DFT results

Compound, Symmetry, System, Method, Remark, Result
cobalt platinum nickel silicide (CoPt4Ni3Si8), "Pm, monoclinic", "Zn_Pt (site 1 of 4), 1 in 8", r²SCAN+rVV10, doubtful: it includes the strain energy of another functional's geometry, substitution energy 2.45 eV
Y4Co4InGa, C2, -, r²SCAN+rVV10, -, density of states within about 0.4 eV of the Fermi level 0.794 states/eV per atom; spin polarisation near the Fermi level -25.27 %; largest spin moment on one atom 0.977 μB; energy of mixing from Y2Co2Ga and Y2Co2In in the C2/c structure 5.402 meV/atom